Computed values

| Compound | System | Method | Remark | Result |
|---|---|---|---|---|
| hydroxylated α-cristobalite SiO2(101) (single silanols, 4.9 OH/nm²) | band of the bend of NH bonded to C and Hf (mixed with the rock of CH3 bonded to N; the higher in wavenumber of 2 such; one mode per cell) at the reacting site after the step O-HfCl3* + MeNH2 → O-HfCl2(NHMe)* + HCl (earlier: HfCl4 binds at O-H and loses Cl as HCl), 1.6 nm² cell | r2SCAN+rVV10 | the product may have lower forms | contrib. of named motion to band 61 % |
| amorphous phase of GeS2 | one Xe atom, at one cell's bottleneck, centred 2.59 Å from the nearest atom of the undisturbed glass, closest contact Xe to S 3.30 Å | r2SCAN on r2SCAN+rVV10 geometries | not checked against measurements; a learned potential made the glass; the top is approximate, as no saddle converged | permeation barrier (highest point on the lowest-barrier path through the glass, relative to the free gas) 1.19 eV; energy barrier for diffusion along the easiest path through the glass (highest point minus lowest-energy site) 0.83 eV |